WMo<sub>2</sub>S<sub>3</sub>Se<sub>3</sub> (Cm, no. 8) was studied in SevenNet-l3i5+D3(BJ) (machine-learned potential), where its volume equals 18.2 Å³ per atom.
Within DFT (PBE), Pb<sub>5</sub>S<sub>3</sub>Se<sub>2</sub> (Immm, no. 71) is found to have a volume of 28.2 Å³ per atom.
Within optB88-vdW, HfNCl (Pmmn, no. 59) is found to have a volume of 19.2 Å³ per atom.
Within PBE+D3(BJ), K<sub>2</sub>AlInTe<sub>4</sub> (I-42m, no. 121) is found to have a volume of 32.4 Å³ per atom.
Within PET-OMat-S (machine-learned potential), Sc3Ga5BAl3N12 (P31m) is found to have a volume of 11.6 Å³ per atom.
Within CHGNet 0.3.0 (machine-learned potential), HfZrO<sub>4</sub> (Cmmm, no. 65) is found to have a volume of 13.0 Å³ per atom.
Mg<sub>2</sub>Zn<sub>2</sub>S<sub>3</sub>Se (P3m1, no. 156) was studied in PET-OMAD-S (machine-learned potential), where its volume equals 21.7 Å³ per atom.
Within Stillinger-Weber (force field), ZnCd3Se2S2 (Pm) is found to have a volume of 24.9 Å³ per atom.
CsKNb<sub>2</sub>O<sub>6</sub> (P4/mmm, no. 123) was studied in DFT (PBEsol), where its volume equals 13.2 Å³ per atom.
Li<sub>4</sub>CaB<sub>2</sub>O<sub>6</sub> (Pnnm, no. 58) was studied in DFT (PBE), where its volume equals 10.2 Å³ per atom.
Nb<sub>4</sub>CNS<sub>2</sub> (P-3m1, no. 164) was studied in DFT (PBE), where its volume equals 13.7 Å³ per atom.
L12 Ag3Au (Pm-3m) was studied in EAM (force field), where its volume equals 16.8 Å³ per atom.
CuNiSeS (P3m1) was studied in DFT (PBEsol), where its volume equals 16.6 Å³ per atom.
Within MACE-MPA-0 (machine-learned potential), CoPtGeSi (Pmn2<sub>1</sub>, no. 31) is found to have a volume of 14.3 Å³ per atom.
Pb2TiSnO6 (I4mm) was studied in MACE-MPA-0 (machine-learned potential), where its volume equals 14.9 Å³ per atom.
CdHgTe<sub>2</sub> (P-4m2, no. 115) was studied in r2SCAN meta-GGA, where its volume equals 35.4 Å³ per atom.
Within GFN1-xTB (tight binding), TaW<sub>2</sub>ZrSe<sub>5</sub>S<sub>3</sub> (Pm, no. 6) (remark: doubtful: it relaxed to a cell whose proportions differ from the given one's by over 8%) is found to have a volume of 19.0 Å³ per atom.
CaPd<sub>2</sub>As<sub>2</sub> (I4/mmm, no. 139) was studied in r2SCAN meta-GGA, where its volume equals 19.0 Å³ per atom.
Within DFT (PBEsol), ZrS2 (P21/c) is found to have a volume of 19.9 Å³ per atom.
Be<sub>9</sub>Mg<sub>2</sub>Ga (P-62m, no. 189) was studied in r2SCAN meta-GGA, where its volume equals 11.2 Å³ per atom.
Mg<sub>2</sub>SnS<sub>3</sub> (P-3m1, no. 164) was studied in r2SCAN meta-GGA, where its volume equals 20.0 Å³ per atom.
Pb<sub>3</sub>Cd<sub>2</sub>SeTe<sub>4</sub> (R-3m, no. 166) was studied in DFT (PBEsol), where its volume equals 29.7 Å³ per atom.
Within DFT (PBEsol), YPaO<sub>4</sub> (I4<sub>1</sub>/amd, no. 141) is found to have a volume of 12.6 Å³ per atom.
Within r2SCAN meta-GGA, Ca<sub>2</sub>Sn (P6<sub>3</sub>/mmc, no. 194) is found to have a volume of 30.0 Å³ per atom.